First-principles data

| compound | symmetry | case | functional | remark | result |
|---|---|---|---|---|---|
| amorphous SiO2 with 4.1 Si-CH3 per nm² | - | etch step (*O)3Si(CH3) + HF(g) + HF(g) → (*O)2SiF(CH3) + *OH + HF(g) (HF breaking the Si-O back bond, with a second HF as the proton's relay), at the Si that starts bonded to O at 1.61, O at 1.64, O at 1.66 and C at 1.84 Å, whose 1.66 Å bond breaks, 1.45 nm² cell | HSE06-D3(BJ)//r2SCAN+rVV10 | not checked against measurements; a better way to the gas may need less; may include the release of crowding strain; one patch of a glass that a learned potential made; one site of one small amorphous model | desorption energy of the gas-phase product 0.33 eV |
| Pt 4-mer on Si(111) with a complete CH3 termination of one CH3 on every top Si atom | - | minimum-energy configuration found, non-reacted with the surface | HSE06+D3(BJ)//r2SCAN+rVV10 | the same calculation in r2SCAN+rVV10 missed its lab check; includes a reaction with the surface; rests on an intact structure that is metastable against reacting with the surface | Eb/n relative to isolated adatoms (positive = attractive) -0.85 eV |
| 3-layer stack of BN in Ab Ba Ab stacking | - | site letters run upward through the stack, cations lowercase and anions uppercase | rev-vdW-DF2 | not checked against measurements | out-of-plane distance between the interfacial atomic planes of layers 1 and 2 from the bottom 3.285 angstrom; out-of-plane distance between the interfacial atomic planes of layers 2 and 3 from the bottom 3.285 angstrom |
| single hydrogen atom at an oxygen vacancy site in amorphous In-Ga-Zn oxide, cation ratio In:Ga:Zn = 4:2:3 | - | H bound to a pair of Zn atoms at distances of 1.69 and 1.82 Å, q = -1, no O closer to H than the one at 2.54 Å | r2SCAN meta-GGA | a learned potential made the glass; this method's wavenumbers just missed their lab check | highest hydrogen mode frequency, harmonic 1374 1/cm; Bader charge of H -0.46 e |
| V_N in a TiN(001)/m-HfO2(010)/TiN(001) stack | - | interface 1, electrode-side interfacial plane, coordination 5 Ti, 9.4×10^13 cm^-2 | HSE06 hybrid DFT | one site in one model; only its sign was checked against measurements | shift in electron barrier height (positive if the EWF increases) -0.08 eV |
| Al3Os2 | I4/mmm | interstitial Os | PBEsol + dilute-defect thermodynamics | not checked against measurements | E_f,eff (low T, stoichiometric composition) 6.93 eV |
| SiCl4 adsorbed on bare AlN(10-10) | - | coverage 1.08 per nm², intact | RPBE-D3//r2SCAN+rVV10 | not checked against measurements; at best metastable, as a reacted form is lower in r2SCAN+rVV10 | adsorption energy E_ads (negative = exothermic) -0.63 eV |
| Ne + K system (two neutral atoms in free space) | - | state: lowest found, energy reference: free atoms | scalar-relativistic Hartree-Fock | not checked against measurements | pair potential V(r) at r = 0.4 Å 916.6 eV; pair potential V(r) at r = 0.45 Å 694.5 eV; pair potential V(r) at r = 0.5 Å 519.3 eV; pair potential V(r) at r = 0.6 Å 290.3 eV; pair potential V(r) at r = 0.7 Å 170.7 eV; pair potential V(r) at r = 0.8 Å 107.0 eV |
| glassy InGaZnO4 | - | O atom (bonded to 2 In and 1 Ga at 1.88 to 2.16 Å), melt-quench model no. 5, without defects | LAK on r2SCAN geometries | such values missed their lab check; a learned potential made the glass | ¹⁷O quadrupolar coupling constant C_Q 4.20 MHz |
| gaseous Fe(PF3) | - | name: (trifluorophosphine)iron | PBE0-D3(BJ)//ωB97X-D3(BJ) | not checked against measurements | VDE of the anion 1.12 eV |
| Sb in place of one Zr atom 1.1 Å below the Si-terminated ZrSi2(021) surface | - | axes c < a < b, Sb relaxes off the site | RPBE on rescaled rev-vdW-DF2 geometries | the same calculation in rev-vdW-DF2 missed its lab check on pure metals | Sb-on-Zr defect formation energy E_f (chemical potentials: gas-phase SbH3 − 3/2 H2 for Sb, elemental solid for Zr) 1.81 eV |
| product complex of the gas-phase reaction Al(CH3CH(CH3)O)(CH3)2 + Si(OCH3)(OSiH3)3 → Al(CH3CH(CH3)O)(CH3O)(CH3) + Si(CH3)(OSiH3)3 | - | singlet; second reactant: a molecular model of a methoxy group; surface modeled: silica | ωB97M-V//ωB97X-D3(BJ) | not checked against measurements | relative enthalpy at 298 K (vs. separated reactants) -133.9 kJ/mol |
| clean Pt(111) vs. amorphous SiO2 with 4.1 OH/nm² | - | initial uptake of tricarbonyl(trimethylenemethane)ruthenium after the inhibitor trimethoxy(propyl)silane (100 Pa; a layer with a one-molecule gap in each cell wherever it stays), at 10 Pa precursor | transition-state theory on optB88-vdW//r2SCAN+rVV10 (no better than guessing on published processes) | r2SCAN+rVV10 missed its lab check on sticking probabilities; first steps on ideal surfaces, not a film's selectivity; one patch of a glass that a learned potential made; the limits are for a further step that takes 1 s or no time; the reference surface relaxed to a lower form; the slab has a lower form; this approach missed its lab check on selectivity; uptake on Pt(111) is rough | log10 uptake-rate ratio, Pt(111) over SiO2, at 250 °C (lower bound) 9.5; log10 uptake-rate ratio, Pt(111) over SiO2, at 350 °C (lower bound) 8.8; upper limit of log10 of the uptake rate on Pt(111) over that on SiO2 at 250 °C 13.6; upper limit of log10 of the uptake rate on Pt(111) over that on SiO2 at 350 °C 12.3 |
| aluminum monovacancy on the mixed aluminum–rhodium termination of CsCl-type RhAl(110) | - | ideal bulk termination | r2SCAN meta-GGA | not checked against measurements | effective formation energy (stoichiometric bulk reference, 300 °C) 1.86 eV |
| VN | P-6m2 | vacancy-mediated W diffusion, substitutional on the V site, paired with a V vacancy, chemical potentials limited by the elemental phases or spontaneous vacancy formation, competing compounds neglected | RPBE on r2SCAN geometries | the same calculation in r2SCAN missed its lab check; diffusion in real samples may be far faster | activation energy for diffusion including vacancy formation in the vanadium-rich limit 6.93 eV; activation energy for diffusion including vacancy formation in the nitrogen-rich limit 4.98 eV |
| Ge(100)-p(2×2) (clean, buckled dimers) | - | B atom (in BCl2; bonded to 2 Cl, and to Ge of the surface) of reacted BCl3 (split into BCl2 (on Ge) and Cl (on Ge)), adsorbed at an areal density of 0.78/nm² | HSE06 ΔSCF on r2SCAN+rVV10 geometries | its lab check passed, but had no case like this; other products may be lower; less sure, as electrons probably drifted into a level that the hole pulls down | B 1s core-electron binding energy (CEBE) from the adsorbate-free substrate's vacuum level on a scale anchored to one measured line 195.98 eV |
| orthorhombic Ta3N5 | - | La incorporated on the Ta sublattice, occupying 8f with 6 N neighbours at an average 2.09 Å | r2SCAN with HSE06 band edges | less sure for a partly filled d or f shell | (0/4+) defect level above the top of the valence band 0.68 eV; (0/4+) defect level below the bottom of the conduction band 1.59 eV; (2-/0) defect level above the top of the valence band 1.33 eV; (2-/0) defect level below the bottom of the conduction band 0.94 eV |
| the aqueous oxidation of the Si-Si bond of Si(GeH3)2(OH)-SiH3 (a cluster model of SiGe) by H2O2 | - | 3 further explicit waters, etchant at 1 mol/L, multistep oxidation | r2SCAN-D4/SMD//B3LYP-D4 | this method missed its lab check | Δ‡G at 25 °C (greatest increase from the reactants or any preceding local minimum) 63.8 kJ/mol; base-10 logarithm of the per-bond Eyring rate in s⁻¹ at 25 °C and an etchant concentration of 1 mol L⁻¹ 1.6 |
| m-HfO2 | - | defect pair of interstitial N and interstitial N, charge -2, on the O site with 3 Hf at 2.04 to 2.14 Å, atom: O with 4 Hf at 2.10 to 2.57 Å, 2 N at 2.31 to 2.65 Å and 3 O at 2.39 to 2.56 Å, part of the defect | r2SCAN meta-GGA | - | O Bader charge q (ground state) -1.29 e |
| In- and Nb-codoped o-ZrO2 (Pca2₁), In at 12.5% and Nb at 12.5% of the cation sublattice | - | σ = 0, Zr24In4Nb4O64 SQS (one configuration), homogeneous P reversal through P4_2/nmc | DFT (PBEsol) | not checked against measurements | ΔEsw (switching barrier) 35.8 meV per formula unit; E_reversed − E_initial (dopants fixed in place) 0.3 meV per formula unit; half of the polarisation reversal 2P_s along the c-axis 53.2 μC/cm2 |
| Mo | Im-3m | coherent twin interface on the (112) plane, εzz = +3% (z ∥ plane normal), enthalpy at the corresponding fixed σzz | r2SCAN meta-GGA | not checked against measurements | fault energy per unit area 548 mJ/m² |
| β-Sr2GeN2 | - | crystal structure from r²SCAN, cell edges a, b, c in order of increasing length | r2SCAN + Boltzmann transport with a constant mean free path | not checked against measurements; its Fermi surface is small, so slight doping could change this greatly | transverse orbital magnetoresistance Δρ/ρ at Bλ = 100 T nm (averaged over three axes) 11 %; transverse orbital magnetoresistance Δρ/ρ at Bλ = 1000 T nm (averaged over three axes) 220 %; longitudinal orbital magnetoresistance Δρ/ρ at Bℓ = 100 T nm, averaged over three axes 6.0 %; longitudinal orbital magnetoresistance Δρ/ρ at Bℓ = 1000 T nm, averaged over three axes 41 % |
| alpha-Al2O3 | R-3c | Ge on Al's site next to a vacancy of Al, charge +1, spin 3/2, about C3 symmetry, nucleus: O with 4 Al at 1.86 to 2.04 Å, 2.28 Å from the atom with the most spin, mean of 3 alike | PBEsol on HSE06 geometries | a state with opposed spins is lower; the ground state is unsure | ¹⁷O isotropic hyperfine coupling constant -8.13 MHz; anisotropic part b of the ¹⁷O hyperfine interaction (A∥ = a_iso + 2b) -9.22 MHz; CQ(¹⁷O) 3.35 MHz; atomic spin population (Voronoi partitioning) 0.169 electrons |
| scission of surface-bound RhH(CO)3 into surface-bound RhH(CO)2 and CO on Rh(111) | - | - | r2SCAN+rVV10//rev-vdW-DF2 | this method puts whole depositions too far uphill; the slab's lower magnetic state isn't used | reaction energy with each species adsorbed separately -0.49 eV |